Simulation summary

According to GGA-PBEsol, cubic spinel zinc indate has an electron band mass of 0.16 mₑ.
According to DFT-LDA, Na₂HgO₂ in I4/mmm (+2.4% biaxial strain in the (001) plane, other dimensions held) has an electron band mass of 0.63 mₑ.
In experiments on BP (zincblende, F-43m), the electron mass is 0.67 m_e (300 K). According to GGA-PBE, wurtzite boron monophosphide has an electron band mass of 0.35 mₑ.
As measured, WO3 (P21/c) has an electron mass of 0.9 m_e (298 K, approximate value). According to mBJ, monoclinic WO3 in P21/c (remark: doubtful) has an electron band mass of 0.44 mₑ.
At the GGA-PBE level, NaInGeF₆ in F-43m (remark: doubtful) shows an electron band mass of 1.19 mₑ.
According to r²SCAN, CaSrHfSnO₆ in Pmmm has an electron band mass of 0.35 mₑ.
At the PBEsol+D3(BJ) level, CsSrCl3 in Cmcm (+0.75% biaxial strain in the (100) plane) (remark: doubtful: it relaxed to a cell whose proportions differ from the given one's by over 8%) shows an electron band mass of 0.67 mₑ.
When MoSe2 (P63/mmc) is measured, the electron mass is 0.8 m_e (monolayer). According to rev-vdW-DF2, 3R-molybdenum(IV) selenide (+1.5% biaxial strain in the (0001) plane) (remark: doubtful) has an electron band mass of 0.77 mₑ.
At the RPBE+D3 level, Na₂Zn₂CSe in P4mm (+2.4% uniaxial strain along [001]) shows an electron band mass of 0.13 mₑ.
According to TPSS, Ge₅Se₂Te₃ in R-3m (remark: doubtful) has an electron band mass of 0.10 mₑ.
According to BLYP, MnTiO3 in R3c (remark: doubtful) has an electron band mass of 2.24 mₑ.
At the GGA-PBEsol level, GeC₃O₈ in C2 (+3% uniaxial strain along [100], other dimensions held) shows an electron band mass of 0.88 mₑ.
According to PBE+SOC, a sheet of PtTe₂ (platinum ditelluride) (+0.75% uniaxial strain along a shortest lattice vector) (remark: doubtful) has an electron band mass of 0.21 mₑ.
According to revPBE, Zr₃SiO₈ in Pmm2 has an electron band mass of 0.57 mₑ.
According to r²SCAN, a sheet of Cd5SnO6 has an electron band mass of 0.76 mₑ.
At the GGA-PBEsol level, GdYH₂O₄ in Pm shows an electron band mass of 1.57 mₑ.